DFT results

GeSi2Y2 [Immm, orthorhombic]
functional: r²SCAN
perceptual lightness L*: 80
CIELAB a*: -1
b*: 2
chroma C*: 2

Eu3Ga4Ni4 [I-43m, cubic]
functional: r²SCAN
perceptual lightness L*: 76
CIELAB a*: -4
b*: 5
chroma C*: 6

Y3Ir7Zn2 [R-3m]
functional: r²SCAN
perceptual lightness L*: 83
CIELAB a*: 3
b*: 3
chroma C*: 4

MgPd9Ta2 [I4/mmm, tetragonal]
functional: r²SCAN
perceptual lightness L*: 81
CIELAB a*: -2
b*: 1
chroma C*: 2

YMg11Pd [C2/m]
functional: r²SCAN
perceptual lightness L*: 87
CIELAB a*: 0.00
b*: -3
chroma C*: 3

RhIrGa2 [Fm-3m]
functional: r²SCAN
perceptual lightness L*: 74
CIELAB a*: 0.00
b*: 0.00
chroma C*: 0.00

MgZnGa5 [P4/mmm]
functional: r²SCAN
perceptual lightness L*: 93
CIELAB a*: 0.00
b*: -2
chroma C*: 2

CdGaNd [P-62m, hexagonal]
functional: r²SCAN
perceptual lightness L*: 81
CIELAB a*: -3
b*: 0.00
chroma C*: 3